Computed values

* clean Cu(111), F atom (bonded to C; one of 3 alike) of intact adsorbed CF3I, adsorbed at an areal density of 1.14/nm²: r2SCAN+rVV10 F–C bond length 1.33 Å, height relative to the topmost heavy atom of the surface before adsorption 4.9 Å
* 4H-SiC, magnesium-fluorine pair (Mg_Si–F_i), 4H host, defect charge -1, C1 with pseudo-Cs symmetry: HSE06 at r2SCAN's lattice (remark: the structure changed as it relaxed; further local modes may be missing) F–C bond length at the defect 1.409 Å, Mg–F bond length at the defect 1.776 Å
* surface-hydroxylated m-ZrO2(-111) (4.5 OH_br/nm²), F atom (bonded to C, and to Zr of the surface) of intact adsorbed octafluorocyclobutane, adsorbed at an areal density of 0.75/nm²: r2SCAN+rVV10 F–C bond length 1.35 Å, F(adsorbate)-Zr(surface) bond distance 2.64 Å, height relative to the topmost heavy atom of the surface before adsorption 1.0 Å